{"formula": "SnBiSbTe₄", "case": "sheet, uniaxial strain of +3% in the sheet plane, transverse to the shortest primitive vector, no Poisson relaxation", "xc": "LDA", "electron affinity (EA) [eV]": 4.90}
{"formula": "TiSSe", "case": "sheet, on the lattice of HfSSe", "xc": "LDA", "remark": "doubtful", "electron affinity (EA) [eV]": 5.67}
{"formula": "antimony tritelluride", "case": "sheet", "xc": "LDA", "electron affinity (EA) [eV]": 4.45}
{"formula": "Pb₂SSe", "case": "sheet", "xc": "r²SCAN", "remark": "doubtful", "electron affinity (EA) [eV]": 2.76}
{"formula": "ZnBiSbTe4", "case": "sheet", "xc": "GGA-PBEsol", "electron affinity (EA) [eV]": 4.42}
{"formula": "CdTeMoO₆", "case": "sheet, under an in-plane biaxial strain of +0.5%", "xc": "LDA", "electron affinity (EA) [eV]": 4.93}
{"formula": "GeSnSe₄", "case": "sheet", "xc": "HSE", "electron affinity (EA) [eV]": 5.36}
{"formula": "CaSn₃O₄", "case": "sheet", "xc": "HSE06@PBE", "remark": "doubtful", "electron affinity (EA) [eV]": 3.10}
{"formula": "Sb2STe2", "case": "sheet, -0.75% biaxial strain in its plane", "xc": "LDA", "remark": "doubtful", "electron affinity (EA) [eV]": 4.12}
{"formula": "PbO", "case": "sheet, +1% biaxial strain in its plane", "xc": "TPSS", "electron affinity (EA) [eV]": 1.88}
{"formula": "InSbSTe₂", "case": "sheet", "xc": "PW91", "remark": "doubtful", "electron affinity (EA) [eV]": 5.30}
{"formula": "ScTeCl", "case": "sheet", "xc": "r2SCAN+rVV10", "electron affinity (EA) [eV]": 4.97}
{"formula": "scandium(III) chloride", "case": "sheet", "xc": "LDA", "electron affinity (EA) [eV]": 4.46}
{"formula": "NbMo₂ReS₈", "case": "sheet, under an in-plane biaxial strain of +3%", "xc": "RPBE", "electron affinity (EA) [eV]": 4.69}
{"formula": "CrMoO6", "case": "sheet, +1% biaxial strain in its plane", "xc": "HSE", "remark": "doubtful", "electron affinity (EA) [eV]": 7.38}
{"formula": "ZrTe₂I₂", "case": "sheet, fixed ThTe₂I₂ cell", "xc": "BLYP", "electron affinity (EA) [eV]": 4.19}
{"formula": "Hf₃ZrSe₈", "case": "sheet, under an in-plane biaxial strain of +2.25%", "xc": "PBE0@PBE", "electron affinity (EA) [eV]": 4.25}
{"formula": "CdI2", "case": "sheet", "xc": "PBE0@PBE", "electron affinity (EA) [eV]": 3.32}
{"formula": "Ga₂SeS", "case": "sheet", "xc": "r2SCAN+D3(BJ)", "remark": "doubtful", "electron affinity (EA) [eV]": 3.72}
{"formula": "ReNbS₂Te₂", "case": "sheet, under an in-plane biaxial strain of +1.2%", "xc": "GGA-PBEsol", "remark": "doubtful", "electron affinity (EA) [eV]": 3.74}
{"formula": "ZrSnN₂Cl₂", "case": "sheet, under an in-plane biaxial strain of +1%", "xc": "GGA-PBEsol", "electron affinity (EA) [eV]": 5.71}
{"formula": "Al₂SeS", "case": "sheet, under an in-plane biaxial strain of +0.75%", "xc": "GGA-PBEsol", "remark": "doubtful", "electron affinity (EA) [eV]": 4.10}
{"formula": "PbSnNF", "case": "sheet, under an in-plane biaxial strain of +1.2%", "xc": "GGA-PBEsol", "electron affinity (EA) [eV]": 4.87}
{"formula": "MgSn₃O₄", "case": "sheet", "xc": "HSE06@PBE", "remark": "doubtful", "electron affinity (EA) [eV]": 2.50}
{"formula": "Sn₂SSe", "case": "sheet", "xc": "HSE06@PBE", "electron affinity (EA) [eV]": 3.12}
{"formula": "Ti3S5Se", "case": "sheet, on the lattice of Hf3S5Se", "xc": "optB88-vdW", "remark": "doubtful", "electron affinity (EA) [eV]": 5.70}
{"formula": "gallium(II) telluride", "case": "sheet, under an in-plane biaxial strain of +1.6%", "xc": "LDA", "electron affinity (EA) [eV]": 4.02}
{"formula": "germanium(II) sulfide", "case": "sheet", "xc": "HSE06@PBE", "electron affinity (EA) [eV]": 2.94}
{"formula": "InSbSe₃", "case": "sheet, fixed BiSbSe₃ cell", "xc": "optB86b-vdW", "remark": "doubtful", "electron affinity (EA) [eV]": 5.43}
{"formula": "IrNbS₄", "case": "sheet, fixed TaNbS₄ cell", "xc": "GGA-PBE", "electron affinity (EA) [eV]": 4.83}
{"formula": "WSeTe", "case": "sheet", "xc": "r2SCAN+D3(BJ)", "remark": "doubtful", "electron affinity (EA) [eV]": 4.01}
{"formula": "W₃S₅Se", "case": "sheet, uniaxially strained by +1.5% along a shortest lattice vector", "xc": "HSE06@PBE", "remark": "doubtful", "electron affinity (EA) [eV]": 3.46}